First-principles data

According to PBE+D3(BJ), hexagonal AlBNP (P6̄m2, hexagonal) (under biaxial strain of -2% in the (0001) plane) has a strain normal to the (0001) plane of -0.107 %.